Calculations on C4H5GdN2O7S (space group P21/c) with r2SCAN+rVV10 yield a field gradient Vzz (Gd) of 7.74 ×10²¹ V/m², a field gradient's asymmetry (Gd) of 0.71, a quadrupole coupling size (Gd) of 238 MHz, a highest NQR line (Gd) of 128 MHz, a field gradient Vzz (S) of 2.06 ×10²¹ V/m² and a field gradient's asymmetry (S) of 0.92. With r2SCAN+rVV10, we obtain for C7H12Cl3NO4S (space group P-1) a field gradient Vzz (N) of 2.76 ×10²¹ V/m², a field gradient's asymmetry (N) of 0.29, a quadrupole coupling size (N) of 1.36 MHz, a highest NQR line (N) of 1.12 MHz, a field gradient Vzz (S) of -26.7 ×10²¹ V/m² and a field gradient's asymmetry (S) of 0.62. With r2SCAN+rVV10, we obtain for TaAgRb2S4 (space group Fddd) a field gradient Vzz (Rb) of 1.69 ×10²¹ V/m², a field gradient's asymmetry (Rb) of 0.24, a quadrupole coupling size (Rb) of 5.44 MHz, a highest NQR line (Rb) of 2.75 MHz, a field gradient Vzz (Ag) of -5.18 ×10²¹ V/m² and a field gradient's asymmetry (Ag) of 0.20. Calculations on AmLiRbO3 (space group Cmcm) with DFT-r2SCAN yield a field gradient Vzz (Rb) of 5.29 ×10²¹ V/m², a field gradient's asymmetry (Rb) of 0.11, a quadrupole coupling size (Rb) of 17.1 MHz, a highest NQR line (Rb) of 8.55 MHz, a field gradient Vzz (Li) of 0.13 ×10²¹ V/m² and a field gradient's asymmetry (Li) of 0.63. With DFT-r2SCAN, we obtain for Cu2YCeSi2 (space group P-3m1) a field gradient Vzz (Si) of -0.04 ×10²¹ V/m² and a field gradient's asymmetry (Si) of 0.00. With r2SCAN+rVV10, we obtain for ordered SrTe0.5S0.5 (space group R-3m) a field gradient Vzz (Sr) of 0.33 ×10²¹ V/m², a field gradient's asymmetry (Sr) of 0.00, a quadrupole coupling size (Sr) of 2.46 MHz, a highest NQR line (Sr) of 0.411 MHz, a field gradient Vzz (Te) of 6.14 ×10²¹ V/m² and a field gradient's asymmetry (Te) of 0.00. Calculations on C36H36N2Si2 (space group P-1) with r2SCAN+rVV10 yield a field gradient Vzz (N) of -10.5 ×10²¹ V/m², a field gradient's asymmetry (N) of 0.12, a quadrupole coupling size (N) of 5.17 MHz, a highest NQR line (N) of 4.03 MHz, a field gradient Vzz (Si) of 2.59 ×10²¹ V/m² and a field gradient's asymmetry (Si) of 0.16. Calculations on ordered KTe0.5Se0.5 (space group Pnma) with r2SCAN+rVV10 yield a field gradient Vzz (K) of 1.63 ×10²¹ V/m², a field gradient's asymmetry (K) of 0.66, a quadrupole coupling size (K) of 2.38 MHz, a highest NQR line (K) of 1.27 MHz, a field gradient Vzz (Te) of 102 ×10²¹ V/m² and a field gradient's asymmetry (Te) of 0.01. Calculations on Lu2Cs2Sb2S (space group I4/mmm) with r2SCAN+rVV10 yield a field gradient Vzz (Cs) of -3.67 ×10²¹ V/m², a field gradient's asymmetry (Cs) of 0.00, a quadrupole coupling size (Cs) of 0.304 MHz, a highest NQR line (Cs) of 0.065 MHz, a field gradient Vzz (Lu) of 16.7 ×10²¹ V/m² and a field gradient's asymmetry (Lu) of 0.97. Calculations on La4AsSe3 (space group Cmmm) with r2SCAN+rVV10 yield a field gradient Vzz (As) of -0.76 ×10²¹ V/m², a field gradient's asymmetry (As) of 0.10, a quadrupole coupling size (As) of 5.75 MHz and a highest NQR line (As) of 2.88 MHz. With DFT-r2SCAN, we obtain for NaAcOsO6 (space group P312) a field gradient Vzz (Na) of 0.43 ×10²¹ V/m², a field gradient's asymmetry (Na) of 0.00, a quadrupole coupling size (Na) of 1.08 MHz, a highest NQR line (Na) of 0.541 MHz, a field gradient Vzz (Ac) of -6.30 ×10²¹ V/m² and a field gradient's asymmetry (Ac) of 0.00. With DFT-r2SCAN, we obtain for antiperovskite Pt3SrP a field gradient Vzz (Sr) of 1.03 ×10²¹ V/m², a field gradient's asymmetry (Sr) of 0.00, a quadrupole coupling size (Sr) of 7.62 MHz, a highest NQR line (Sr) of 1.27 MHz, a field gradient Vzz (P) of -0.81 ×10²¹ V/m² and a field gradient's asymmetry (P) of 0.00.